Computed values

formula  case  theory  remark  passivation reaction energy (negative if exothermic) exchanging atoms with orthorhombic S8 and grey As (Fermi level at mid-gap of In0.5Ga0.5As) [eV]
an As dangling bond (backed by one As, one Ga and one In) with S in place of the As near the interface of Al2O3 on As-terminated In0.5Ga0.5As(001)  0.9 Å into the In0.5Ga0.5As from interface 1, the upper As-terminated (001) face of In0.5Ga0.5As against Al2O3  HISS  one site in one model; not checked against measurements  -0.95